chromium carbide (Cr2C) [Pnnm] by r2SCAN → shear modulus 107 GPa, Young's modulus 250 GPa
zinc-blende BePo by HSE06 → theoretical band gap 2.21 eV
cadmium zinc tin oxide (CdZnSn2O6) [R3] by r2SCAN → shear modulus 48 GPa, Young's modulus 131 GPa
zirconium iridium tin telluride (Zr2Ir2SnTe) [P-4m2] by r2SCAN → net magnetic moment 0.00 μB per atom
K5TeSe2 [I4/m] by r2SCAN → volume 33.3 Å³ per atom
Sr2LaAlO5 [Ima2] by HSE06 → theoretical band gap 5.57 eV
Ba3AlO3NH2 [Fmm2] by r2SCAN+rVV10 → net magnetic moment 0.00 μB per atom
Hf2Co2SbAs [I-42d] by fully quasi-harmonic phonons in HSE06 (with r2SCAN's k-mesh correction) → mean linear thermal expansion at 300 K in the full quasi-harmonic approximation by HSE06 7.7 10⁻⁶/K
Th3Tl5 intermetallic [Cmcm] by r2SCAN+rVV10 → theoretical band gap 0.00 eV
Co2GaAl intermetallic [Fm-3m] by r2SCAN → largest atomic moment 0.70 μB, magnetisation 0.00 T, size of the spin polarisation at Fermi level 0.00 %, lead of parallel spins over the best other order -34 meV per magnetic atom
barium silver tungsten oxide (Ba2AgWO6) [I4/m] by r2SCAN (remark: the magnetic order is undecided) → net magnetic moment 0.07 μB per atom
strontium aluminum sulfide (SrAl2S4) [Fddd] by r2SCAN → theoretical band gap 4.17 eV